{"compound": "rhombohedral GaLaO3", "space_group": "R-3c", "method": "LDA", "remark": "doubtful: it includes the strain energy of another functional's geometry", "formation energy per atom [eV per atom]": -2.98}
{"compound": "CrBr2", "space_group": "P4_2/mnm", "method": "PBE+D3(BJ)", "total magnetic moment per atom [μB per atom]": 1.33}
{"compound": "Ag2FCl", "space_group": "P4/mmm", "method": "PBEsol", "remark": "doubtful: the gap is so narrow that the bands may be crossed or inverted", "calculated E_gap [eV]": 0.02}
{"compound": "hcp Mg", "space_group": "P6_3/mmc", "system": "at 6 GPa", "method": "r2SCAN", "volumetric strain [%]": -11.17}
{"compound": "Zn3Au", "space_group": "Pm-3m", "method": "AM05", "formation energy per atom [eV per atom]": -0.13, "expt.": "Zn3Au (Pm-3n): formation enthalpy -93.8 kJ/mol (298 K)"}
{"compound": "GaInAs2", "space_group": "P3m1", "method": "revPBE+D3(BJ)", "volume per atom [Å³/atom]": 25.4}
{"compound": "CoMoGe", "space_group": "P-62m", "method": "MACE-MPA-0 (machine-learned potential)", "volume per atom [Å³/atom]": 13.3}
{"compound": "Sn2ZnNa6", "space_group": "C2/m", "method": "PET-MAD-S 1.6 (machine-learned potential)", "formation energy per atom [eV per atom]": -0.23}
{"compound": "Al2SbAs", "space_group": "P-4m2", "system": "on the lattice of Ga2SbAs", "method": "r2SCAN", "elastic constant C33 [GPa]": 102.6, "elastic constant C44 [GPa]": 48.58, "ν_H": 0.265, "aggregate compressional wave velocity V_P [km s⁻¹]": 5.427, "transverse elastic wave velocity in the polycrystal [km s⁻¹]": 3.069, "θ_D from elastic constants [K]": 344.1}
{"compound": "SnAg6Sb", "space_group": "Pmm2", "system": "+3% biaxial strain in the (001) plane", "method": "PBE", "N(E) within ~0.2 eV of E_F [states/eV per atom]": 0.277, "half-trace of the in-plane stress tensor (compression negative) [GPa]": 2.276}
{"compound": "Ga2Th", "space_group": "I4_1/amd", "system": "-0.8% biaxial strain in the (001) plane", "method": "MACE-MPA-0 (machine-learned potential)", "remark": "without LO-TO splitting", "highest Γ-point phonon frequency [1/cm]": 260}
{"compound": "body-centered cubic Rb", "method": "r²SCAN+SOC", "calculated E_gap [eV]": 0.00, "expt.": "band gap 0 eV (a metal, no gap)"}
{"compound": "NaLiSbNbS6", "space_group": "R3", "method": "PBE0@PBE", "calculated smallest valence-to-conduction band gap at the same k-point [eV]": 2.027}
{"compound": "Sb2SeTe2", "system": "two-dimensional crystal", "method": "PBE0@PBE", "calculated E_gap [eV]": 1.48}
{"compound": "Na2SeO", "space_group": "P63mc", "method": "SevenNet-l3i5 (machine-learned potential)", "formation energy per atom [eV per atom]": -0.86}
{"compound": "B2AlAsSb2", "space_group": "P3m1", "method": "PBEsol", "Voigt–Reuss–Hill shear modulus [GPa]": 61.41, "polycrystalline Young's modulus (Hill) [GPa]": 150.0, "elastic constant C11 [GPa]": 181.7, "elastic constant C12 [GPa]": 44.26, "elastic constant C13 [GPa]": 37.46}